When rhombohedral Sc2Te3 in R-3, #148 is calculated with r2SCAN+rVV10 and r2SCAN, the position of the strongest infrared absorption band is 187 cm-1, the highest infrared intensity among the vibrational modes is 1105 km/mol, the total infrared intensity is 2993 km/mol and the maximum polar LO phonon wavenumber is 281 cm-1.
We ran r2SCAN+rVV10 on SiAsSe in Pnna (at 300 K) and found that its a-axis phonon thermal conductivity κ_ph is 8.2 W/mK, its lattice thermal conductivity along the b axis is 8.7 W/mK and its c-axis lattice thermal conductivity is 1.1 W/mK.
We ran r2SCAN + SOC on Dy2B4C in Immm (remark: The undoped crystal's own electrons and holes change the coefficient by 10 μV/K or more up to 10²¹ per cm³ at 300 K, up to 10²¹ at 600 K and up to 10²¹ at 900 K, and the second set's often at heavier doping and lower temperature too. Those values, of which some even have their sign reversed, hang on the overlap, and on giving electrons and holes the same relaxation time. r2SCAN can close a real gap) and found that its σ/τ at zero doping and T = 300 K is 400 ×10¹⁸ per Ω m s, its σ/τ at zero doping and T = 600 K is 400 ×10¹⁸ per Ω m s and its σ/τ at zero doping and T = 900 K is 400 ×10¹⁸ per Ω m s.
When HgZnTe2 in I-42d is calculated with r2SCAN+rVV10, the one-dimensional r.m.s. amplitude of vibration of mercury atoms at 298 K is 0.173 Å, the one-dimensional r.m.s. amplitude of vibration of zinc atoms at 298 K is 0.137 Å and the one-dimensional r.m.s. amplitude of vibration of tellurium atoms at 298 K is 0.124 Å.